Calculated properties

Calculations on WOI2 (space group C2/m, No. 12) with r2SCAN+rVV10 yield a mean atomic volume of 25.4 A^3/atom.
Calculations on Cr2NiIn (space group C2/m, No. 12) with r2SCAN yield a density ρ of 7.52 g/cc, an energy relative to competing phases of 102 meV per atom, an E_coh of 3.52 eV atom⁻¹ and a Fermi-level density of states of 0.32 per eV per atom.
Calculations on ZrReN2(110) (space group Pnma, No. 62) with PBEsol yield a specific surface energy of 1.69 J m-2.
When NO2 (solid, Im-3) is measured, the density is 1.979 g/cm³ (78 K). With rev-vdW-DF2, we obtain for NO2 (space group P1, No. 1) a density ρ of 1.94 g/cc and an energy relative to competing phases of 84 meV per atom.
With r2SCAN+rVV10, we obtain for CuFe2O2F4 (space group P42/mnm, No. 136) a modulus of rigidity of 50 GPa and an elastic modulus (E) of 136 GPa.
With r2SCAN, we obtain for TiTa3N6 (space group P63/mcm, No. 193) (remark: the magnetic order is undecided) a magnetic moment per atom of 0.05 μB/atom.
Calculations on LiTl2CuSiTe4 (space group Ima2, No. 46) with r2SCAN with spin-orbit coupling yield an overall single-axis fraction of the CBM spin texture (r2SCAN) of 50 % and a valley splitting at the valence band maximum (r2SCAN) of 3 meV.
With r2SCAN+rVV10, we obtain for La2Ni2Se5 (space group P4/mmm, No. 123) a largest atomic magnetic moment of 0.56 μ_B, a volume magnetization μ0M of 0.00 T, a magnitude of the spin polarization at the Fermi level of 0.00 % and an energy of the lowest non-ferromagnetic order relative to the ferromagnetic state of -7 meV per magnetic atom.
Calculations on Cu3CrTe2S2 (space group Cmm2) with r2SCAN yield a mean atomic volume of 22.5 A^3/atom.
Calculations on LaBiOSeS (space group P4/nmm) with vdW-DF3-opt2 yield a magnetic moment per atom of 0.00 μB/atom.
With r2SCAN, we obtain for GeRuO4 (space group I41md, No. 109) a mean atomic volume of 10.0 A^3/atom.
With r2SCAN+rVV10, we obtain for BiSi2O4 (space group C2, No. 5) an E_f of -2.57 eV atom⁻¹.
With r2SCAN+rVV10, we obtain for Ba3Mn4Zn4As4Te5 (space group P42/mmc) a calculated VBM–CBM gap of 0.71 eV.
Calculations on TiSnO4 (space group Cmmm) with r2SCAN yield a calculated VBM–CBM gap of 2.21 eV.
Calculations on LiBaInP2 (space group Pmc21) with HSEsol yield a magnetic moment per atom of 0.00 μB/atom.
With r2SCAN+rVV10, we obtain for CaCr2Te4 (space group Fd-3m, No. 227) a mean atomic volume of 30.5 A^3/atom.
With r2SCAN+rVV10, we obtain for TiTeF8 (space group P21/m, No. 11) an E_f of -2.93 eV atom⁻¹.
Calculations on Co4Rh5Pt (space group Amm2, No. 38) with PBEsol yield an E_f of 0.05 eV atom⁻¹.
With r2SCAN, we obtain for Mg2RuO4 (space group P4122, No. 91) a bulk modulus K of 163 GPa.
Calculations on BiGeSe4 (space group P21/c, No. 14) with r2SCAN+rVV10 yield a density ρ of 5.55 g/cc, an energy relative to competing phases of 43 meV per atom and an E_coh of 3.19 eV atom⁻¹.
With r2SCAN, we obtain for Ca4SiO2 (space group P2/m, No. 10) (remark: the magnetic order is undecided) a magnetic moment per atom of 0.03 μB/atom.
Calculations on Ti4O7 (space group P1, No. 1) with r2SCAN+U yield a magnetic moment per atom of 0.00 μB/atom.
With r2SCAN+rVV10, we obtain for AgGeBr3 (space group P1) a calculated direct gap Eg^dir of 2.43 eV.
With r2SCAN, we obtain for Ba2Cu5O10 (space group P2/m) a largest atomic magnetic moment of 0.12 μ_B, a volume magnetization μ0M of 0.04 T, a magnitude of the spin polarization at the Fermi level of 91 % and an energy of the lowest non-ferromagnetic order relative to the ferromagnetic state of 17 meV per magnetic atom.